Calculated properties

With DFT (PBEsol), we obtain for HfTiOs2As2 in Amm2, #38 (remark: doubtful: it includes the strain energy of another functional's geometry) an E_form of -0.49 eV atom⁻¹. Calculations on W3CoB3 in Cmcm with DFT (PBE) yield an E_form of -0.45 eV atom⁻¹. With SevenNet-0 (machine-learned potential), we obtain for Y2LuScO6 in P3m1, #156 an E_form of -3.51 eV atom⁻¹. With DFT (PBEsol), we obtain for TlBiMo2O6 in Pmm2, #25 an E_form of -1.55 eV atom⁻¹. With DFT (PBE), we obtain for CaFeO2 in P4/mmm an E_form of -2.01 eV atom⁻¹. With MACE-MPA-0 (machine-learned potential), we obtain for GeSb2S2Te2 in R3m (remark: doubtful: it includes the strain energy of another functional's geometry) an E_form of 0.04 eV atom⁻¹. Calculations on NaW2O4 in Fd-3m, #227 with WC (remark: doubtful: it includes the strain energy of another functional's geometry) yield an E_form of -1.45 eV atom⁻¹. Calculations on CdCuGe2O4 in P4mm, #99 with rev-vdW-DF2 yield an E_form of -0.88 eV atom⁻¹. Calculations on PtPb4 in Ccce with MACE-MPA-0 (machine-learned potential) yield an E_form of -0.13 eV atom⁻¹. With MACE-MPA-0 (machine-learned potential), we obtain for sodium bismuth titanate in P4/mmm, #123 an E_form of -2.52 eV atom⁻¹. With rev-vdW-DF2, we obtain for Mo3SnS8 in Pmm2 an E_form of -0.69 eV atom⁻¹. Calculations on Cd3Pb5O8 in Imm2, #44 with SevenNet-0 (machine-learned potential) (remark: doubtful: it relaxed to a cell whose proportions differ from the given one's by over 8%) yield an E_form of -1.01 eV atom⁻¹. With DFT (PBEsol), we obtain for SnZr2GeO8 in Pmm2 an E_form of -2.49 eV atom⁻¹. Calculations on HfNbO4 in Pc, #7 with DFT (PBE) yield an E_form of -3.00 eV atom⁻¹. Calculations on NbMo3S6Se2 in P3m1, #156 with PBE+D3(BJ) yield an E_form of -0.96 eV atom⁻¹. Calculations on RuCo3Si4 in R3, #146 with optB88-vdW (remark: doubtful: it includes the strain energy of another functional's geometry) yield an E_form of -0.46 eV atom⁻¹.